Q: What does PBEsol give for Nb substituting for Sn in LiNbO3-type ZnSnO3 (R3c) (25% Nb) (remark: doubtful)?
A: The M_tot per cell is 0.112 μ_B and the maximum spin magnetic moment on a single atom is 0.046 μ_B.

Task: estimate the r2SCAN+SOC result for an ordered GaP0.5As0.5(010) slab (P2_1/m) (9.8 Å film) (remark: doubtful: it includes the strain energy of another functional's geometry).
Answer: surface energy per unit area 0.85 J m-2